SevenNet-l3i5+D3(BJ) (machine-learned potential) run on Ba2TiSnO6 (Fm-3m, no. 225) finished: energy of formation = -2.76 eV/atom
MACE-MPA-0 (machine-learned potential) run on Ga2PCl (P3m1, no. 156) (remark: doubtful: it includes the strain energy of another functional's geometry) finished: energy of formation = -0.34 eV/atom